Ru3WO8 in C2/m, biaxial ε∥ = -4.5%, (010) plane by r²SCAN → DOS near EF (about ±0.4 eV) 0.546 states/eV per atom
ZnTe in F-43m, +3% uniaxial strain along [110], other dimensions held by PBE0@PBE → theoretical minimum direct band gap 2.423 eV; vs experiment: unstrained ZnTe (zincblende, F-43m): band gap = 2.28 eV (300 K)
alpha-AuO2F6, 2 GPa by r2SCAN+D3(BJ) → crystallographic density Dx 5.393 g cm⁻³, nearest-neighbor distance averaged over all atoms 1.749 Å, shortest O–neighbor distance in the first coordination shell 1.164 Å, longest center-to-vertex distance in the O coordination polyhedron 1.164 Å, volumetric strain -6.299 %
PbSi4C3Ge2 in I-4m2, on the lattice of SnSi4C3Ge2 by PBEsol → DOS near EF (about ±0.2 eV) 0.118 states/eV per atom
Ni2CoFe2Mn in P2/m by PBE → lattice parameter a 4.168 Å, unit cell dimension b 2.761 Å, unit-cell parameter c 6.238 Å, crystallographic density Dx 8.119 g cm⁻³, nearest-neighbor distance averaged over all atoms 2.459 Å, β angle of the conventional unit cell 102.3 degrees
MoW4Nb3 in Cmm2, biaxial ε∥ = +2%, (001) plane by PET-OMat-S (machine-learned potential) → volume 17.2 Å³/atom
Sn2Cu3Au3 in P-6m2 by MACE-MPA-0 (machine-learned potential) → volume 17.5 Å³/atom
RbAsTe2 in P4/mbm by PBEsol → formation enthalpy -0.22 eV atom⁻¹